crystal	functional	remark	minimum energy thermochemically required for the reaction at 0 K [eV]
electron-induced loss of a singly charged bromine cation from gas-phase FeBr(CO)2 leaving neutral Fe(CO)2 and 2 free electrons	ωB97M-V//ωB97X-D3(BJ)	not checked against measurements; the double hybrid and the other functionals disagree; a ground state's spin is unsure	15.37